Within r2SCAN, TmAu4 (I4/m) is found to have a density of 17.06 g/cm³, an energy above competing phases of -25 meV/atom and a states at Fermi level of 0.28 per eV per atom.
In experiments on ZnS (hexagonal, P63mc), the density is 3980 kg/m³ (298 K). In experiments on ZnS (phase not stated), the cohesive energy is 3.12 eV per atom (heats of formation). Within r2SCAN, 15R-ZnS is found to have a density of 4.13 g/cm³, an energy above competing phases of -597 meV/atom and a cohesive energy of 3.19 eV/atom.
Within PBEsol, Co2GaGe2 (P-3m1) is found to have a density of 8.28 g/cm³, an energy above competing phases of 13 meV/atom and a states at Fermi level of 0.31 per eV per atom.
CaGeN (P4/nmm) was studied in HSE06, where its density equals 4.43 g/cm³ and its energy above competing phases equals 53 meV/atom.
Ca2Pd2Si (Fdd2) was studied in r2SCAN, where its density equals 5.09 g/cm³, its energy above competing phases equals -28 meV/atom, its cohesive energy equals 4.24 eV/atom and its states at Fermi level equals 0.24 per eV per atom.
Within r2SCAN+rVV10, double perovskite Ba2MgMoO6 is found to have a density of 6.21 g/cm³, an energy above competing phases of -49 meV/atom and a cohesive energy of 5.90 eV/atom.
Within r2SCAN, Fe2Zn5 (P3m1) is found to have a density of 7.65 g/cm³, an energy above competing phases of 15 meV/atom, a cohesive energy of 2.40 eV/atom and a states at Fermi level of 0.32 per eV per atom.
La36WMo5O72 (P-1) was studied in r2SCAN, where its density equals 6.20 g/cm³, its energy above competing phases equals 7 meV/atom and its cohesive energy equals 6.80 eV/atom.
Within r2SCAN+rVV10, La3Ni3Al (Cmcm) is found to have a density of 6.96 g/cm³, an energy above competing phases of 11 meV/atom, a cohesive energy of 4.81 eV/atom and a states at Fermi level of 0.80 per eV per atom.
Cu2MgO4 (I41/a) was studied in r2SCAN, where its density equals 5.33 g/cm³, its energy above competing phases equals 12 meV/atom and its cohesive energy equals 4.27 eV/atom.
Within r2SCAN, Ni2CuSn (Fm-3m) is found to have a density of 9.61 g/cm³, an energy above competing phases of 39 meV/atom, a cohesive energy of 4.21 eV/atom and a states at Fermi level of 0.51 per eV per atom.
Within r2SCAN+rVV10, ZnBe3Te4 (I-42m) is found to have a density of 5.25 g/cm³, an energy above competing phases of 9 meV/atom and a cohesive energy of 3.38 eV/atom.